amorphous In-Zn oxide (In:Zn = 1:5), O atom (bonded to 1 In and 3 Zn at 1.94 to 2.16 Å), defect-free, quenched sample 4 by LAK on r2SCAN geometries (remark: such values missed their lab check; a learned potential made the glass) -> NQCC C_Q for ¹⁷O -2.46 MHz
a-InGaO (In:Ga = 3:1), O atom (bonded to 3 In; to 4 In without the defect; 2.63 Å from the defect) at an O vacancy (charge 0; the missing O was bonded to 4 In; nearest metals In at 1.7 Å, In at 2.2 Å, In at 2.4 Å, In at 2.8 Å and In at 3.3 Å) by LAK on r2SCAN geometries (remark: such values missed their lab check; a learned potential made the glass; it may ionize in a larger cell) -> NQCC C_Q for ¹⁷O -1.94 MHz
In-Ga-Zn oxide (amorphous, 4:1:1 metal atomic ratio), O atom (bonded to 2 In, 1 Ga and 1 Zn; 3.49 Å from the defect) at an O vacancy holding one H (charge -1; as H on metal; the missing O was bonded to 2 In, 1 Ga and 1 Zn; nearest metals In at 1.7 Å, Ga at 1.8 Å, Zn at 2.3 Å, In at 2.5 Å and Zn at 3.8 Å) by r2SCAN (remark: such values missed their lab check; a learned potential made the glass; metals trap two of the electrons, and in HSE06 such forms are almost never as stable as charge +1) -> NQCC C_Q for ¹⁷O 2.11 MHz, quadrupolar asymmetry 0.67
In-Ga-Zn oxide (amorphous, 1:3:2 metal atomic ratio), O atom (bonded to 2 Ga and 1 Zn; 2.55 Å from the defect) (the lower in coupling of 2 such) at interstitial H (charge -1; as H on metal; nearest metals Ga at 1.8 Å, In at 2.1 Å, Ga at 2.5 Å, Zn at 2.6 Å and Ga at 2.6 Å) by LAK on r2SCAN geometries (remark: such values missed their lab check; a learned potential made the glass; usually not the lowest form at this charge) -> NQCC C_Q for ¹⁷O 5.23 MHz
a-GaZnO (Ga:Zn = 5:1), O atom (bonded to 2 Ga and 2 Zn at 1.91 to 2.12 Å), defect-free, quenched sample 4 by r2SCAN with semicore states (remark: such values missed their lab check; a learned potential made the glass) -> NQCC C_Q for ¹⁷O -2.35 MHz
In-Ga-Zn oxide (amorphous, 3:1:1 metal atomic ratio), O atom (bonded to 3 In at 2.07 to 2.15 Å), defect-free, quenched sample 6 by LAK on r2SCAN geometries (remark: such values missed their lab check; a learned potential made the glass) -> NQCC C_Q for ¹⁷O 5.03 MHz
a-InGaO (In:Ga = 1:2), O atom (bonded to 1 In and 2 Ga; 3.78 Å from the defect) at an O vacancy (charge 0; the missing O was bonded to 1 In and 2 Ga; nearest metals Ga at 1.7 Å, In at 1.8 Å, Ga at 2.4 Å, Ga at 3.4 Å and Ga at 3.4 Å) by HSE06 on r2SCAN geometries (remark: such values missed their lab check; a learned potential made the glass; it may ionize in a larger cell) -> NQCC C_Q for ¹⁷O 5.11 MHz
a-GaZnO (Ga:Zn = 1:5), O atom (bonded to 1 Ga and 3 Zn at 1.87 to 2.27 Å), defect-free, quenched sample 5 by LAK on r2SCAN geometries (remark: such values missed their lab check; a learned potential made the glass) -> NQCC C_Q for ¹⁷O -3.10 MHz
In-Ga-Zn oxide (amorphous, 5:1:3 metal atomic ratio), O atom (bonded to 1 In and 3 Zn; 3.35 Å from the defect) at interstitial H (charge +1; as a hydroxyl; nearest metals In at 2.5 Å, In at 2.6 Å, Zn at 2.6 Å, In at 2.7 Å and Zn at 2.7 Å) by r2SCAN (remark: such values missed their lab check; a learned potential made the glass) -> NQCC C_Q for ¹⁷O 2.81 MHz, quadrupolar asymmetry 0.82
a-GaZnO (Ga:Zn = 1:2), O atom (bonded to 4 Zn; 3.13 Å from the defect) at interstitial H (charge -1; as a hydroxyl; nearest metals Zn at 2.3 Å, Zn at 2.4 Å, Zn at 2.4 Å, Zn at 2.7 Å and Ga at 2.9 Å) by HSE06 on r2SCAN geometries (remark: such values missed their lab check; a learned potential made the glass; it may ionize in a larger cell; metals trap two of the electrons, and in HSE06 such forms are almost never as stable as charge +1; includes a lasting rearrangement of the glass) -> NQCC C_Q for ¹⁷O 2.18 MHz
a-InZnO (In:Zn = 1:2), O atom (bonded to 1 In and 3 Zn; 3.85 Å from the defect) at interstitial H (charge -1; as H on metal; nearest metals Zn at 1.6 Å, Zn at 1.9 Å, In at 2.2 Å, Zn at 3.0 Å and In at 3.4 Å) by HSE06 on r2SCAN geometries (remark: such values missed their lab check; a learned potential made the glass; usually not the lowest form at this charge) -> NQCC C_Q for ¹⁷O 1.62 MHz
a-InZnO (In:Zn = 2:1), O atom (bonded to 4 In; to 3 In and 1 Zn without the defect; 2.11 Å from the defect) at an O vacancy holding one H (charge -1; as H on metal; the missing O was bonded to 2 In and 2 Zn; nearest metals Zn at 2.1 Å, Zn at 2.2 Å, In at 2.5 Å, In at 2.5 Å and In at 3.2 Å) by LAK on r2SCAN geometries (remark: such values missed their lab check; a learned potential made the glass; the structure isn't a minimum in HSE06; it may ionize in a larger cell; metals trap two of the electrons, and in HSE06 such forms are almost never as stable as charge +1; includes a lasting rearrangement of the glass) -> NQCC C_Q for ¹⁷O 4.81 MHz